Simulation summary

bare GaN(10-10), surface Ga atom (bonded to 3 N, and to N of the adsorbate; level with the adsorbate-free surface's top heavy atom; Ga-N 1.87 to 1.98 Å, Ga-adsorbate N 2.04 Å; one of 2 alike) beside the adsorbed product of the step Hf(NMe2)4 → Hf(NMe2)3* + NMe2*, coverage 1.01 per nm² by PBEsol ΔSCF on r2SCAN+rVV10 geometries (remark: its lab check passed, but had no case like this; its calibration, in a metal, may not carry over; the product may have lower forms) -> core-level Ga 2p3/2 binding energy (from the vacuum level of the adsorbate-free surface, calibrated to one measured line) 1121.55 eV
the gas-phase protolysis MoH2Cp2 + HI → MoH2CpI + CpH by ωB97X-D3(BJ) -> reaction entropy at 298 K and 1 bar 56.2 J/(mol K), zero-point contribution to the reaction enthalpy 5.6 kJ/mol
gas-phase dissociation ZnEt2(SMe2) → ZnEt(SMe2) + C2H5 by ωB97M-V//ωB97X-D3(BJ) (remark: not checked against measurements) -> bond dissociation energy at 0 K 2.90 eV
m-HfO$_2$ (001) slab in vacuum (P21/c, 2 cation layers), zero adsorbate coverage by one-shot HSE06 on r2SCAN+rVV10 orbitals and geometries (remark: this method missed its lab check; it may have no barrier to the lower form; only metastable; the k-mesh can miss a band edge) -> ionisation energy (from the bulk band edge, face with the higher vacuum level) 8.17 eV, ionisation energy (from the bulk band edge, face with the lower vacuum level) 8.15 eV
freestanding (110)-oriented tetragonal ZrO$_2$ (P42/nmc) thin film with a thickness of 6 cation layers, Miller indices based on a 3.6 × 3.6 × 5.2 Å unit cell, each surface carrying 2 extra O in peroxide form per 26 Å² cell by r2SCAN+rVV10 (remark: the same calculation in HSE06 missed its lab check; the k-mesh can miss a band edge) -> ionisation energy (from the bulk band edge, mean of both faces) 8.43 eV
gas-phase dissociation GaMe(Me-amd)⁺ → GaMe + Me-amd⁺ (rearranged), Me-amd: N,N'-dimethylacetamidinato by ωB97M-V//ωB97X-D3(BJ) (remark: not checked against measurements) -> dissociation energy at 0 K 5.27 eV
reaction Ta(N(CH3)2)3(NH3)* → Ta(N(CH3)2)3* + NH3* on N-terminated ε-TaN(10-11) by RPBE//rev-vdW-DF2 -> activation barrier from the adsorbed reactant 0.27 eV
HCOOH precursor or reactant on an unpassivated α-MoO$_3$(010) surface, non-dissociative adsorption, θ = 0.77 nm⁻² by RPBE-D3//r2SCAN+rVV10 -> adsorption energy (negative if bound) -0.28 eV